Simulation summary

compound  space group  measured  functional  result
wurtzite aluminum nitride  -  band gap 6.2 eV (2H, direct)  GW (G0W0 from LDA)  theoretical Eg 5.92 eV
MgZnSe2  R3m  -  DFT (PBEsol)  hole conductivity effective mass (directional harmonic mean) 0.309 m_e; GH 19.94 GPa; Young's modulus (Voigt–Reuss–Hill average) 53.41 GPa; elastic constant C11 87.79 GPa; elastic constant C12 40.85 GPa